Simulation summary

| Formula | System | Functional | Remark | Result |
|---|---|---|---|---|
| polar orthorhombic (Pca21) HfO2 with La on 6.25% of the cation sites and F on 3.12% of the anion sites | stress-free, one quasi-random Hf30La2O62F2 cell | LDA | not checked against measurements | direction-averaged optical permittivity 5.07 |
| two-dimensional SnSe monolayer with the SnS-type lattice | at -1% biaxial strain, relaxed from a polar start | r2SCAN+rVV10 | not checked against measurements | in-plane lattice constant along armchair 4.437 Å; in-plane lattice constant along zigzag 4.134 Å; distance between the top and bottom atomic planes 2.96 Å; polar shift of the metal sublattice along the armchair direction 0.329 Å; in-plane dipole moment per unit area (2D polarization) 293 pC/m; cation effective charge over the full polar displacement 5.1 e |